crystal  symmetry  method  splitting of the conduction edge between the spins by G0W0 from HSE06 with spin-orbit coupling [eV]  band gap by G0W0 from HSE06 with spin-orbit coupling [eV]  margin from the conduction edge up to the lowest empty d level by G0W0 from HSE06 with spin-orbit coupling [eV]
wurtzite CoO  -  spin-polarised G₀W₀@HSE06 (with r2SCAN+U's spin-orbit coupling added)  0.00  2.56  1.71
ZnVAs2S6  C2  spin-polarised G₀W₀@HSE06 (with r2SCAN+U's spin-orbit coupling added)  0.00  1.67  2.74